formula, case, functional, remark, log10 uptake rate on Cu(111) minus log10 uptake rate on HfO2 at 150 °C
Cu(111) (clean) vs. a-HfO2 (6.7 OH nm⁻²), "initial uptake of HfI4 after the inhibitor trimethoxy(propyl)silane (100 Pa; a full layer wherever it stays), precursor partial pressure 10 Pa", transition-state theory on optB88-vdW//r²SCAN+rVV10 (no better than guessing on published processes), "r2SCAN+rVV10 missed its lab check on sticking probabilities; first steps on ideal surfaces, not a film's selectivity; one patch of a glass that a learned potential made; this approach missed its lab check on selectivity", 10.8